amorphous HfO₂ with 6.7 OH per nm², then with OH replaced by Cl at 6.7 per nm², recoil ejection of HfCl4 from the surface, kick along the outward normal to the group HfCl4 as a whole with ligands that it shared with its neighbours, which has 2 Hf-O and 4 Cl-Hf bonds to the surface and whose Hf lies 2.37 Å below the highest atom, 1.19 nm² cell at 0 K, one trajectory after a recoil of 11.8 eV by r2SCAN molecular dynamics (remark: a learned potential made the glass) => z(305.03 fs) − z(0) for HfCl₄ 3.51 Å